Calculated properties

With LDA, we obtain for trigonal Ti2S3Te (space group P3m1, trigonal) an average volume per atom of 20 Å^3/atom.